Within DFT (PBEsol), the (001) Ni3CoFe surface [Cmcm] (slab thickness = 5.2 Å) is found to have a magnetic moment per atom of 1.4 μ_B/atom. Within DFT (PBEsol), a (10-10) film of IrLa2 (ca. 11 Å thick) is found to have a calculated bandgap of 0.0 eV. P substituting for Si in Ge5Si [R32] (1 in 8) was studied in PET-MAD-S 1.6 (machine-learned potential), where its substitution energy equals 0.3 eV. Within r²SCAN+D3(BJ)+SOC, a neutral missing Ta atom in Mo5Ta3 [Im-3m] (32-atom cell, Ta-rich growth conditions) is found to have a formation energy E_f of 5.2 eV. Within DFT-LDA, Cd on the Zr site in CrB-type ZrSi (12.5% Cd-doped) is found to have a N(E) within ~0.4 eV of E_F of 0.415 states/eV per atom. Zn on the Al site (next to 4 As) in Al2In3As4Sb [C2] (substitution level 1/6) was studied in HSE06 hybrid DFT (remark: doubtful: it includes the strain energy of another functional's geometry), where its substitution energy equals 1.1 eV. Ni4Au2Ag3 [C2/m] was studied in EAM (force field), where its average volume per atom equals 15 Å^3/atom. Within DFT (PBEsol), the (111) surface of NiGe2 [Fm-3m] (13.1 Å film) is found to have a N(E) within ~0.2 eV of E_F of 0.460 states/eV per atom.